Computed values

When the reaction [C6H5N]H* + Mn(iPr-amd)2 → [C6H5N]Mn(iPr-amd)* + HiPr-amd (Mn(iPr-amd)2 = bis(N,N'-diisopropylacetamidinato)manganese) at a full inhibitor layer of aniline (bound by aniline → C6H6N* + ½ H2; 4.5 per nm²), less one molecule per cell, on pristine TiN(100) (supercell area 1.78 nm², p_gas = 10 Pa) is calculated with transition-state theory on r2SCAN+rVV10 (remark: not checked against measurements; a higher saddle may lie on the way; an unconfirmed saddle; the separated products may be too high; with estimated vibrations), the log10 of the net rate per site in s⁻¹, ignoring competing reactions (150 °C) is -27.6, the log10 of the net rate per site in s⁻¹, ignoring competing reactions (250 °C) is -23.3 and the log10 of the net rate per site in s⁻¹, ignoring competing reactions (350 °C) is -20.3.